DFT results

HSE06 hybrid DFT run on A-type lanthanum(III) oxide, C substituting for La (CLa), charge +3, spin 1, about C1 symmetry, nucleus: La with 7 O at 2.29 to 2.71 Å, 6.38 Å from the atom with the most spin (remark: a lower, rearranged state exists; not fully relaxed; the isotropic part lacks core polarization) finished: isotropic part of the ¹³⁹La hyperfine tensor = 5.64 MHz, b(¹³⁹La) (A∥ = a_iso + 2b) = 17.4 MHz